crystal	symmetry	case	method	remark	result	experimental value
FeCo2Ga3	No. 123	-	DFT-r2SCAN	doubtful: the average over energy may be far from the value at the Fermi level itself, and can even change the other way	DOS within ~0.2 eV of EF 0.688 states/eV per atom	-
TaWCo6	Pmm2	-	PET-OMat-S (machine-learned potential)	-	arithmetic mean of the Voigt and Reuss shear moduli 111.4 GPa; E_VRH 289.0 GPa; ν (Hill average) 0.297; longitudinal sound velocity vl (polycrystalline) 5.543 km/s; isotropic aggregate VS 2.978 km/s; Debye temperature from elastic constants 434.0 K	-
Nb2Pt3S4Se6	P3m1	-	rev-vdW-DF2	-	atomic volume 21 A^3/atom	-
V2O	No. 164	-	LDA+U	-	DOS within ~0.2 eV of EF 0.601 states/eV per atom; mean carrier speed at the Fermi energy 2.751 10⁵ m/s	-
YCl3	No. 59	-	DD-r2SCANH	-	calculated min. direct gap 7.231 eV	-
Ni5PtCu10	Cmmm	-	vdW-DF	doubtful	DOS within ~0.4 eV of EF 1.040 states/eV per atom	-
HgGaF5	No. 71	-	DFT (LDA)	doubtful: it includes the strain energy of another functional's geometry	ΔEf -2.2 eV atom⁻¹	-
Hf3CoNi2Si3	No. 156	-	DFT-r2SCAN	-	atomic volume 16 A^3/atom	-
Co4PdSi5	P4/m	-	HISS	-	total magnetic moment per atom 0.3 μ_B/atom	-
Rh2CoGe	No. 139	lattice fixed to that of Rh2CoPb	PBEsol+DMFT	-	largest persistent d-electron local moment in the paramagnet 1.887 Bohr magnetons; largest instantaneous d-shell magnetic moment 2.018 Bohr magnetons	-
V6IrCo	I4/mmm	-	MACE-MPA-0 (machine-learned potential)	-	lowest zone-centre optic mode frequency (negative when imaginary) 115.5 cm⁻¹	-
TiSi3O8	No. 10	+1.5% equibiaxial strain in (001), other strain components zero	rigid-ion Morse (force field)	-	strain energy 8.371 meV atom⁻¹; average in-plane stress (tensile positive) 9.763 GPa	-
YGaO3	No. 221	-	RPA@r2SCAN	-	ΔEf -2.8 eV atom⁻¹	-
MnV5B8	C2	-0.5% biaxial strain in the (100) plane	DFT-PBEsol	-	DOS within ~0.4 eV of EF 0.482 states/eV per atom; degree of spin polarisation around EF 6.81 %; highest spin moment of any atom 0.678 Bohr magnetons; strain energy 0.860 meV atom⁻¹; average in-plane stress (tensile positive) -3.469 GPa	-
PdNi2Si2	No. 139	-	v2-sregTM	-	calculated band gap Eg 0.0 eV	-
CaPd2Sn2	No. 139	-	PET-OMat-S (machine-learned potential)	-	lowest zone-centre optic mode frequency (negative when imaginary) -32.80 cm⁻¹	-
V3Co	No. 223	-2% strain applied along the [001] axis	DFT-HSE06	-	atomic volume 12 A^3/atom	-
CsKMoOF5	Imm2	-1% biaxial strain in the (010) plane	DFT-HSE06	-	atomic volume 20 A^3/atom	-
NpOSe	P4/nmm	+0.8% uniaxial strain along [100]	PBEsol+SOC	doubtful	DOS within ~0.2 eV of EF 1.497 states/eV per atom	-
SnSiGeO6	No. 1	-	WC	-	electron effective mass m* 0.49 m0	-
Ir2Ga2Sn	No. 164	-	DFT (LDA)	-	ΔEf -0.3 eV atom⁻¹	-
Cs2CaMn2Te4	No. 12	ε_biax = +2.4% in the (010) plane	DFT-r2SCAN	-	largest Te–ligand distance in the first coordination shell 2.800 angstrom; strain component in the direction normal to (010) -1.254 %	-
SbGaCl6	No. 5	-	TM	-	median photon energy of the optical transitions 6.335 eV	-
Hf4ZrSTe9	Cm	-	rVV10	-	ΔEf -0.9 eV atom⁻¹	-
Pb3P2O8	No. 12	-	HSE06+BSE	-	n(589 nm) with excitonic effects 2.216	Pb3P2O8 (C2/c): refractive index 1.97
InB2N3	No. 176	-	vdW-DF2	doubtful: it relaxed to a cell whose proportions differ from the given one's by over 8%	electron effective mass m* 0.78 m0	-
NaCu2VS4	No. 111	-1.2% strain applied along the [110] axis	DFT-r2SCAN	-	atomic volume 24 A^3/atom	-
Ag2CdSiS2Se2	No. 5	-	DFT-PBEsol	-	atomic volume 23 A^3/atom	-
ScAgCr2O8	No. 119	under 12 GPa	DFT-PBEsol	doubtful: the gap is so narrow that the bands may be inverted	reciprocal of the direction-averaged inverse hole effective mass 1.643 m0	-
Cu4Al3	R3	-	EAM (force field)	-	bulk modulus 150 GPa	-
Zr2VS4Se2	No. 156	under 2 GPa	rev-vdW-DF2	-	total magnetic moment per atom 0.1 μ_B/atom	-
SnZnSe2	No. 156	-	BEEF-vdW	-	reciprocal of the direction-averaged inverse hole effective mass 0.762 m0	-